{"compound": "(101)-oriented Bi4Ag5S9 surface", "space_group": "I4/mmm", "method": "r2SCAN+rVV10", "specific surface energy [J/m²]": 0.47}
{"compound": "(110)-oriented InOs3Sc4 surface", "space_group": "P4/mmm", "method": "r²SCAN", "specific surface energy [J/m²]": 1.81}